First-principles data

At the HSE06 level, n-type carriers in monoclinic samarium niobate shows a thermopower S with 1e+18 carriers/cm³ at 900 K of -781 uV/K, a thermopower S with 1e+19 carriers/cm³ at 900 K of -583 uV/K, a thermopower S with 1e+20 carriers/cm³ at 900 K of -386 uV/K and a thermopower S with 1e+21 carriers/cm³ at 900 K of -196 uV/K.